## O_ads on Al(111) (O₂ dose 300 L, dosing temperature 600 K)
kinetic Monte Carlo on PET-MAD (a learned potential) results
O adatom coverage: 0.97 ML

## oxygen on Ti(0001), after 10 L of O2 at 450 K
kinetic Monte Carlo on r²SCAN (VASP) results
O adatom coverage: 0.24 ML